Simulation summary

According to HSE06 on r2SCAN geometries, an O atom (bonded to 1 In and 3 Zn; 2.70 Å from the defect) at an O vacancy holding one H (charge +1; as H on metal; the missing O was bonded to 2 In, 1 Ga and 1 Zn; nearest metals Ga at 1.8 Å, In at 2.2 Å, In at 2.3 Å, Zn at 2.4 Å and In at 3.6 Å) in amorphous InGaZnO4 (cooled at 270 K/ps) (remark: such values missed their lab check; a learned potential made the glass) has a ¹⁷O NMR quadrupolar coupling parameter C_Q of 3.14 MHz.

According to LAK on r2SCAN geometries, an O atom (bonded to 2 In, 1 Ga and 1 Zn; 3.32 Å from the defect) at an O vacancy (charge 0; the missing O was bonded to 1 In and 2 Ga; nearest metals Ga at 1.6 Å, Ga at 1.6 Å, In at 2.1 Å, Zn at 3.2 Å and In at 3.2 Å) in non-crystalline In–Ga–Zn oxide with [In]:[Ga]:[Zn] = 2:1:1 (remark: such values missed their lab check; a learned potential made the glass) has a ¹⁷O NMR quadrupolar coupling parameter C_Q of -2.41 MHz.